r²SCAN+rVV10 shifted to the HSE06 gap gives PuAgLiCl6 in P-31c, No. 163 a n∞ of 2.02, a high-frequency dielectric constant of 4.07, a refractive index at a wavelength of 589 nm of 2.28, a long-wavelength refractive-index anisotropy of 0.067, a double refraction for 589 nm light of 0.219 and a direct absorption onset at α = 1 μm⁻¹ of 1.99 eV. r²SCAN+rVV10 shifted to the HSE06 gap predicts that TcFr2Cl6 in Fm-3m, No. 225 has a n∞ of 1.87, a high-frequency dielectric constant of 3.49, a refractive index at a wavelength of 589 nm of 1.92, a V-number of 20, a direct absorption onset at α = 1 μm⁻¹ of 3.47 eV and a calculated offset of the absorption onset above the band gap of 0.16 eV.